First-principles data

Compound  Space group  System  Method  Remark  γ_surf [J/m²]
LiTaTeO6  #102  (100) surface  DFT-r2SCAN  -  1.16
RbBa7Sc4Nb4O24  #215  (211) surface  DFT-r2SCAN  -  1.30
ZrGeTe  #129  (001) surface  r²SCAN+rVV10  -  0.25
orthorhombic Ni4B3  -  (001) surface, no spin  DFT-PBEsol  -  2.68
nickel aluminum silicide Ni8Al2Si  #139  (116) surface, no spin  DFT-r2SCAN  -  2.11
barium magnesium selenide BaMgSe2  #62  (101) surface  DFT-r2SCAN  -  0.43
zirconium iron nitride Zr3FeN  #63  (130) surface  DFT-r2SCAN  -  1.77
palladium rhenium nitride PdReN2  #194  (10-12) surface  DFT-r2SCAN  -  2.43
silver aluminum carbide Ag2Al3C  #164  (01-13) surface  DFT-r2SCAN  -  0.97
potassium lithium indium telluride KLi3In4Te8  #81  (101) surface, another cut  r²SCAN+rVV10  -  0.36
gallium vanadium oxide GaV3O9  #15  (111) surface  DFT-r2SCAN  may be polar  0.67
MgCoAlO4  P4122  (211) surface, no spin  DFT-r2SCAN  may be polar  2.13
TaNb2Re3  Pm  (100) surface  DFT-r2SCAN  -  3.22
zinc indium chromium nitride Zn3In36CrN40  #6  (100) surface, no spin  DFT-r2SCAN  -  0.91
thallium sulfide Tl2S  #194  (0001) surface  r²SCAN+rVV10  -  0.16
VFeRuAl  P4/nmm  (111) surface, no spin  DFT-r2SCAN  -  3.34
magnesium nickel tantalum oxide Mg2Ni2Ta2O9  #165  (10-10) surface  DFT-r2SCAN  -  1.29
LaAcB4C2  #166  (10-17) surface  DFT-r2SCAN  -  1.29
bismuth tantalum oxide BiTa3O9  #11  (10-2) surface  DFT-r2SCAN  -  0.74
copper zirconium selenide Cu2ZrSe3  #12  (40-1) surface  DFT-r2SCAN  -  0.29
rhenium aluminum silicide ReAlSi  #129  (102) surface  DFT-r2SCAN  -  2.62
Y2PdGe6  C2/m  (221) surface  DFT-r2SCAN  -  1.08
Ag2Te2S  #12  (10-1) surface  r²SCAN+rVV10  perhaps lowered by a distortion  0.32
Sr3TeSe2  #71  (001) surface  r²SCAN+rVV10  -  0.46
BaSrAlTaO6  #194  (10-12) surface  DFT-r2SCAN  -  1.58
strontium ruthenium tantalum oxide Sr2RuTaO6  #14  (001) surface  DFT-r2SCAN  may be polar  1.37
WC-type RuB  -  (30-31) surface  DFT-r2SCAN  -  3.11
ZnAlMoO4  P-4m2  (001) surface  DFT-r2SCAN  -  1.42
Ta4CN3  #194  (10-11) surface  DFT-PBEsol  -  2.99
titanium nitride Ti2N  #227  (100) surface  DFT-r2SCAN  -  1.74
TlAg16Ga7B8O32  #82  (101) surface  DFT-r2SCAN  -  0.90
scandium silicide Sc4Si3  #220  (411) surface  DFT-r2SCAN  -  1.60